Ga in place of one Si atom in the top plane of the Si-terminated hexagonal MoSi2(10-11) surface
functional: rev-vdW-DF2
remark: this method missed its lab check on pure metals
E_form(Ga_Si) with respect to GaH3(g) − 3/2 H2(g) and solid Si: -1.46 eV
energy of the impurity at this site relative to the same kind of site 4.5 Å deep (negative means more stable here): -0.46 eV